HSE06 on r2SCAN+rVV10 geometries predicts that Ba_Al at the 180° (10-10) domain wall in wurtzite AlN (IDB* (zigzag) domain wall, total defect charge q = -1, one per 93 Å² of wall area) (remark: not checked against measurements; uncorrected for its images' field, which can attract the wall) has a defect energy offset between the two domains, magnitude of 0.000 eV.
r2SCAN+rVV10//rev-vdW-DF2 gives Ti(NH2)* → Ti(NH)* + H* on N/Ti-terminated TiN(100) (remark: this method puts whole depositions too far uphill) an energy change of the surface reaction, each species adsorbed on its own of 0.59 eV.